DFT results

- low-density amorphous InGaZnO4 (5.24 g/cm³) with an O vacancy, number of atoms: 168, sample index: 5: r2SCAN + transition-state theory (remark: a learned potential made the glass; not checked against measurements; corrected for the glass's own relaxation) log10 D (cm²/s) at 100 °C, q = +2 -27.1, log10 D (cm²/s) at 200 °C, q = +2 -21.3, log10 D (cm²/s) at 300 °C, q = +2 -17.5, log10 D (cm²/s) at 400 °C, q = +2 -14.9